Calculated properties

| compound | symmetry | theory | remark | result |
|---|---|---|---|---|
| Na3BiZnS4 | R3m | r2SCAN | - | electronic contribution to the dielectric constant from r2SCAN 6.10 |
| LuBiF6 | Pmn21 | r2SCAN | - | calculated density 7.98 g/cm³; energy above the lowest-energy combination of other phases 2 meV atom⁻¹; E_coh 4.99 eV atom⁻¹ |
| As2F4 | Pnnm | r2SCAN+D4 | - | magnetic moment per atom 0.00 Bohr magnetons per atom |
| BaLa2PtO5 | P4/mbm | PET-MAD corrected by r2SCAN, by classical dynamics at 300 K | - | linear thermal expansion coefficient at 300 K from molecular dynamics with a DFT-corrected potential 13.5 ppm/°C |
| Y4BiO4Br | Imma | r2SCAN | - | computed electronic band gap 1.64 eV |
| NaBH4 | R3m | r2SCAN | - | magnetic moment per atom 0.00 Bohr magnetons per atom |
| CaBi2Te4 | R-3m | r2SCAN+rVV10 | - | heat of formation -0.72 eV atom⁻¹ |
| NdOBr | P4/nmm | PBE | 4f levels left out | computed minimum vertical gap between the valence and conduction bands 4.61 eV |
| Li2NiMnO4 | P2/c | PBE | - | heat of formation -1.65 eV atom⁻¹ |
| LiOCN | Cm | PBE | - | heat of formation -0.99 eV atom⁻¹ |
| Ca2BeN2 | I4/mmm | a fit to the RPA's screening (on r2SCAN's bands) | - | inverse screening length 1.33 Å⁻¹ |
| (C2H2N4)(Cl2) | P-1 | r2SCAN+D4 | - | heat of formation 0.28 eV atom⁻¹ |
| Zr2Ni2AlSb | R3m | r2SCAN | - | heat of formation -0.76 eV atom⁻¹ |
| SmMg3Rh2Ag2 | P4/mmm | r2SCAN | - | volume per atom 18.0 Å³ per atom |
| Tl2OsCl6 | I4/mmm | r2SCAN+rVV10 | - | calculated density 5.93 g/cm³; energy above the lowest-energy combination of other phases -70 meV atom⁻¹; E_coh 3.36 eV atom⁻¹ |
| Na2CaBi2O5 | P1 | r2SCAN+rVV10 | - | volume per atom 14.6 Å³ per atom |